Simulation summary

When a free-standing 1.19 nm thick (10-10) film of hexagonal rhenium (space group #194) (10 atomic layers thick, both Re surface layers 0.80 Å above the subsurface layer as cut, current in the [1-210] direction at 300 K) is calculated with PBEsol + non-self-consistent spin-orbit coupling on rescaled r2SCAN geometries (remark: not checked against measurements), the ballistic conductance per unit width at E − E_F = -0.2 eV is 15.0 G₀/nm, the ballistic conductance per unit width at E − E_F = -0.1 eV is 15.0 G₀/nm, the ballistic conductance per unit width at E − E_F = +0.1 eV is 14.8 G₀/nm and the ballistic conductance per unit width at E − E_F = +0.2 eV is 15.0 G₀/nm.
When a free-standing 1.13 nm thick (11-20) film of MoP (space group P-6m2) (7 atomic layers, with 5.6 H atoms/nm² adsorbed in an ordered layer on the top face, 300 K, current along [1-100]) is calculated with PBEsol on rescaled r2SCAN geometries (remark: not checked against measurements; functionals differ widely on its moments), the ballistic conductance per unit width at E − E_F = -0.2 eV is 3.79 G₀/nm, the ballistic conductance per unit width at E − E_F = -0.1 eV is 3.19 G₀/nm, the ballistic conductance per unit width at E − E_F = +0.1 eV is 3.99 G₀/nm and the ballistic conductance per unit width at E − E_F = +0.2 eV is 3.79 G₀/nm.
When a free-standing 1.3 nm thick (0001) film of TaN (space group P-6m2) (9 atomic layers, both faces Ta-terminated, with 6.7 O atoms/nm² adsorbed in an ordered layer on the top face, 300 K, current along [1-100]) is calculated with RPBE on rescaled r2SCAN geometries (remark: not checked against measurements; a slightly lower magnetic state may exist), the ballistic conductance per unit width at E − E_F = -0.2 eV is 8.40 G₀/nm, the ballistic conductance per unit width at E − E_F = -0.1 eV is 8.35 G₀/nm, the ballistic conductance per unit width at E − E_F = +0.1 eV is 6.35 G₀/nm and the ballistic conductance per unit width at E − E_F = +0.2 eV is 5.08 G₀/nm.
When a free-standing 0.62 nm thick (010) film of orthorhombic titanium disilicide (space group #70) (a < b < c, 9 atomic layers thick, both surfaces Si-terminated and cut 0.72 Å above the next Ti layer, ordered O adlayer of 4.9 atoms/nm² on the top surface, transport along [100] at 300 K) is calculated with PBEsol on rescaled r2SCAN geometries (remark: not checked against measurements; very sensitive to the Fermi level), the ballistic conductance per unit width at E − E_F = -0.2 eV is 2.45 G₀/nm, the ballistic conductance per unit width at E − E_F = -0.1 eV is 1.77 G₀/nm, the ballistic conductance per unit width at E − E_F = +0.1 eV is 3.05 G₀/nm and the ballistic conductance per unit width at E − E_F = +0.2 eV is 3.22 G₀/nm.
When a free-standing 0.46 nm thick (10-10) film of hexagonal Al-Ir compound Al3Ir (space group #194) (thickness 4 atomic layers, two Al-terminated surfaces, T = 300 K, I ∥ [1-210]) is calculated with RPBE on rescaled r2SCAN geometries (remark: not checked against measurements; partly reconstructed from the ideal cut), the Sharvin conductance per unit width is 3.52 G₀/nm, the ballistic conductance per unit area is 0.583 ×10¹⁵ S/m², the specific ballistic conductance (G/A) divided by its bulk value is 2.25 and the bulk-normalized conductivity (CRTA, same τ as bulk) is 2.22.
When a free-standing 1.76 nm thick (0001) film of NbSi2 (space group P6222) (8 atomic layers, 300 K, current along [10-10]) is calculated with r2SCAN (remark: not checked against measurements), the ballistic conductance per unit width at E − E_F = -0.2 eV is 8.96 G₀/nm, the ballistic conductance per unit width at E − E_F = -0.1 eV is 8.65 G₀/nm, the ballistic conductance per unit width at E − E_F = +0.1 eV is 8.88 G₀/nm and the ballistic conductance per unit width at E − E_F = +0.2 eV is 8.89 G₀/nm.
We ran RPBE on rescaled r2SCAN geometries on a free-standing 0.59 nm thick (001) film of tetragonal tantalum arsenide (space group #109) (asymmetric slab of 4 atomic layers, ordered O adlayer (8.4 atoms/nm²) on the Ta-terminated top surface, 300 K, transport along the lower-conductivity in-plane <100> direction) (remark: not checked against measurements) and found that its ballistic conductance per unit width at E − E_F = -0.2 eV is 2.96 G₀/nm, its ballistic conductance per unit width at E − E_F = -0.1 eV is 2.81 G₀/nm, its ballistic conductance per unit width at E − E_F = +0.1 eV is 2.96 G₀/nm and its ballistic conductance per unit width at E − E_F = +0.2 eV is 3.11 G₀/nm.
When a free-standing 1.16 nm thick (111) film of cubic tantalum monocarbide (space group #225) (thickness 9 atomic layers, two Ta-terminated surfaces, T = 300 K, I ∥ [10-1]) is calculated with PBEsol on rescaled r2SCAN geometries (remark: not checked against measurements), the ballistic conductance per unit width at E − E_F = -0.2 eV is 8.19 G₀/nm, the ballistic conductance per unit width at E − E_F = -0.1 eV is 6.69 G₀/nm, the ballistic conductance per unit width at E − E_F = +0.1 eV is 8.17 G₀/nm and the ballistic conductance per unit width at E − E_F = +0.2 eV is 9.56 G₀/nm.
We ran PBEsol on rescaled r2SCAN geometries on a free-standing 0.68 nm thick (11-20) film of hexagonal ruthenium metal (space group #194) (5 atomic layers thick, top surface covered by an ordered oxygen overlayer at 5 atoms nm⁻², T = 300 K, current ∥ [1-100]) (remark: not checked against measurements; functionals differ widely on its moments) and found that its Sharvin conductance per unit width is 5.26 G₀/nm, its ballistic conductance per unit area is 0.606 ×10¹⁵ S/m², its specific ballistic conductance (G/A) divided by its bulk value is 0.427, its bulk-normalized conductivity (CRTA, same τ as bulk) is 0.106 and its ballistic conductance relative to the clean film along the same crystal direction is 0.737.
We ran RPBE on rescaled r2SCAN geometries on a free-standing 0.19 nm thick (100) film of cubic Mo-Al compound Mo3Al (space group #223) (1 atomic layer, Al/Mo planes on both faces, 300 K, current along the in-plane ⟨100⟩ axis of lower conductance) (remark: not checked against measurements; functionals differ widely on its moments) and found that its ballistic conductance per unit width at E − E_F = +0.1 eV is 2.49 G₀/nm and its ballistic conductance per unit width at E − E_F = +0.2 eV is 3.71 G₀/nm.